First-principles data

compound & symmetry & functional & remark & energy of mixing ΔE$_{mix}$ (reference states: PbCd$_{4}$Te$_{5}$ and PbCd$_{4}$Se$_{5}$, both in space group Imm2) [meV atom⁻¹] \\
\hline
Cd$_{4}$PbTe$_{4}$Se & Imm2 & HSE06 hybrid DFT & doubtful: it includes the strain energy of another functional's geometry & -0.809 \\